DFT results

Crystal; Symmetry; System; Theory; Remark; Surface energy per unit area [J/m2]
CuPt2; P-3m1, #164; (0001)-oriented surface; DFT-r2SCAN; -; 1.13
Sr4As2O; I4/mmm, #139; (101)-oriented surface; r2SCAN+rVV10; -; 0.78
Pt3IrSi2; I-42d, #122; (105)-oriented surface; DFT-r2SCAN; -; 2.24
AgBa2Li2AsTe2; P63mc, #186; (10-14)-oriented surface; r2SCAN+rVV10; may be polar; 0.67
PtZn2O4; P4122, #91; (112)-oriented surface; DFT-r2SCAN; -; 1.63
Zn8Cu16PbSi7Te32; P-42m, #111; (101)-oriented surface; DFT-r2SCAN; -; 0.37
ordered Cd0.5Zn1.5SbN3; P21, #4; (110)-oriented surface; r2SCAN+rVV10; may be polar; 1.53
L12 AgCu3; Pm-3m, #221; (100)-oriented surface; r2SCAN+rVV10; -; 1.72
CdCa3S4; Pm-3m, #221; (100)-oriented surface; r2SCAN+rVV10; -; 0.56
ordered Mg0.75Zn0.25Te; P-43m, #215; (100)-oriented surface; r2SCAN+rVV10; -; 0.62
Cu4PtYb; F-43m, #216; (110)-oriented surface; DFT-r2SCAN; -; 1.55
Zn8Ga4TaSb3N16; P1; (1-10) surface; DFT-r2SCAN; -; 1.45
Zn2CuPt; I4/mmm, #139; (111)-oriented surface; r2SCAN+rVV10; -; 1.74
CdHg2Te2S; Cmc21, #36; (010)-oriented surface; r2SCAN+rVV10; -; 0.30
SnGe2O6; P42/mnm; (101) surface; r2SCAN+rVV10; -; 1.22
Tl3Sb3O11; R-3, #148; (11-20)-oriented surface; DFT-r2SCAN; may be polar; 0.87
LiBaMgAlSiN4; P42; (120) surface; r2SCAN+rVV10; may be polar; 1.27
Zr4GaSb; P-6m2; (10-10) surface; DFT-r2SCAN; -; 1.62
Sn4CuS8; F-43m, #216; (211)-oriented surface; DFT-r2SCAN; -; 0.18
GeTe2; P-3m1, #164; (01-11)-oriented surface; r2SCAN+rVV10; -; 0.35
NbLaO3; Pnma, #62; (011)-oriented surface; DFT-r2SCAN; -; 1.08
CsIr2B2; Pmna; (010) surface, another cut; r2SCAN+rVV10; perhaps lowered by a distortion; 0.60
ZrSc5N4; P-3m1, #164; (10-12)-oriented surface; r2SCAN+rVV10; -; 1.78
CuGeB6; Cmce, #64; (130)-oriented surface; DFT-r2SCAN; perhaps lowered by a distortion; 1.98
Sn2Ru8Ta3Ti3; Pm-3m, #221; (110)-oriented surface; r2SCAN+rVV10; -; 2.15
ZnCu2SiS4; P21/m, #11; (001)-oriented surface; r2SCAN+rVV10; perhaps lowered by a distortion; 0.31
TlO2H; R3m, #160; (01-15)-oriented surface; r2SCAN+rVV10; may be polar; 0.75
Os2Re2ZrY; P3m1, #156; (01-12)-oriented surface; DFT-r2SCAN; -; 2.53
TaCuS3; Pnma, #62; (101)-oriented surface; DFT-r2SCAN; -; 0.30
Nb6Ni16Ge3As4; R-3m; (11-20) surface, no spin; DFT-r2SCAN; -; 1.88
NaCa2YTe4; P2/m; (10-1) surface; r2SCAN+rVV10; may be polar; 0.56
ZnSrO2; Pnma, #62; (012)-oriented surface; r2SCAN+rVV10; -; 1.30